DFT results

LDA run on Ti2C (space group Fd-3m), P substituting for C, 25% P finished: density of states N(E) averaged over approximately EF ± 0.4 eV = 0.791 states/eV per atom